Simulation summary

Crystal & Symmetry & System & Method & Result \\
\hline
cubic Ru$_3$Si$_7$ & Im-3m, cubic & - & PBEsol & shear modulus 20 GPa; Young's modulus 57 GPa \\
orthorhombic CsSbTeO$_6$ & Imma, orthorhombic & - & r2SCAN & formation energy -1.53 eV per atom \\
Ta3Te2 & I4/mmm & (001) surface & r2SCAN & surface energy 0.07 J/m² \\
hexagonal FeTa$_3$S$_6$ & P6$_3$22, hexagonal & - & r2SCAN & magnetic moment 0.00 μB per atom \\
hexagonal Ba$_4$Ta$_2$O$_9$(11-20) surface & P-62m, hexagonal & - & r2SCAN & surface energy 0.73 J/m² \\
hexagonal NaHgIn(0001) surface & P-6m2, hexagonal & - & r2SCAN & work function 2.67 eV \\
trigonal GeSiTe$_3$(0001) surface & P-31m, trigonal & - & r2SCAN+rVV10 & surface energy 0.17 J/m² \\
AgZnGaPo3 & Cm & - & r2SCAN+rVV10 & free path beyond which half of the heat is carried at 300 K by the Boltzmann equation in r2SCAN 8.8 nm; share of the heat-carrying phonons' scattering that is by four-phonon collisions at 300 K by the Boltzmann equation in r2SCAN 35.3 % \\
orthorhombic RhAs(0 1 1) surface & Pnma, orthorhombic & - & r2SCAN & work function 4.88 eV \\
monoclinic NaLuMgWO$_6$ & P2$_1$, monoclinic & no spin & r2SCAN & formation energy -2.90 eV per atom \\
L12 MnPt3 & Pm-3m & - & r2SCAN & redness a* less yellowness b* 9.6 \\
MgZn2(AsO4)2 & P21/c & - & r2SCAN & lattice thermal conductivity in its best direction at 300 K by the Boltzmann equation in r2SCAN 2.73 W/(m K) \\